Calculated properties

Formula & Symmetry & System & Method & Remark & Result \\
\hline
HfGeN$_2$O & Cc & biaxially strained by -1.5% in the (001) plane & DFT-r2SCAN & - & harmonic average of the effective mass of holes over crystal directions 2.525 m₀; energy relative to the unstrained structure 4.158 meV per atom; ⟨σ$_∥$⟩ (tension positive) -2.485 GPa \\
Ag$_2$InBi$_3$ & Amm2 & biaxially strained by +1.5% in the (001) plane & DFT (LDA) & - & average DOS within approximately ±0.2 eV of the Fermi level 0.440 states/eV per atom \\
K$_3$Na$_2$AuO$_2$Te & P$\bar{4}$m2 & - & HLE17 & - & harmonic average of the effective mass of holes over crystal directions 1.441 m₀ \\
C$_2$H$_6$Zn & P2$_1$/c & - & CAM-B3LYP & - & calculated smallest valence-to-conduction band gap at the same k-point 8.693 eV \\
PoSe$_2$ & C2/m & - & r²SCAN+rVV10 & doubtful & harmonic average of the effective mass of holes over crystal directions 0.257 m₀ \\
Gd$_6$CoTe$_2$ & P$\bar{6}$2m & - & DFT-PBEsol & - & length of lattice vector a 8.321 Å; c 3.871 Å; calculated density 8.999 g/cm³; mean nearest-neighbour distance 2.992 Å; shortest Co–X distance (X in the first shell) 2.753 Å; largest Co–ligand distance in the first coordination shell 2.753 Å \\
Ag2InF5 & Cmcm & +1% biaxial strain in the (010) plane & DFT (LDA) & - & calculated VBM–CBM gap 0.89 eV \\
Cs$_6$AgAuSe$_2$ & P$\bar{6}$m2 & - & DFT-r2SCAN & - & formation energy -0.64 eV per atom \\
TiCu3 & Fm-3m & - & EAM (force field) & - & average volume per atom 13.7 A^3/atom \\
TiMnIrRu & P4$_2$/mmc & - & HSE03 & - & total magnetic moment per atom 1.03 μ_B/atom \\
TaRe$_2$Ga & P4/mmm & - & WC & - & average volume per atom 15.2 A^3/atom \\
Ag$_6$ZnGa & P$\bar{6}$m2 & - & DFT-r2SCAN & doubtful: the k-mesh, or the interpolation on it, may be too coarse & average DOS within approximately ±0.2 eV of the Fermi level 0.283 states/eV per atom \\
CaScSb$_2$ & I4/mmm & biaxially strained by +1.2% in the (001) plane & rev-vdW-DF2 & - & average DOS within approximately ±0.2 eV of the Fermi level 0.737 states/eV per atom \\
PtPdPb4 & P4/mmm & - & PET-OMat-S (machine-learned potential) & - & c$_{44}$ 7.24 GPa; Poisson's ratio (Voigt–Reuss–Hill average) 0.403; polycrystalline longitudinal elastic wave velocity v$_l$ 2.543 km s⁻¹; polycrystalline shear wave velocity 1.025 km s⁻¹; Θ$_D$ (elastic) 115.8 K \\
NiNb$_2$O$_6$ & P4$_2$/mnm & - & HSE12 & - & largest single-site spin moment (m$_{max}$) 1.779 μ_B \\
Cu2MnTiS4 & Fmm2 & - & PBEsol+DMFT & - & calculated VBM–CBM gap 1.32 eV \\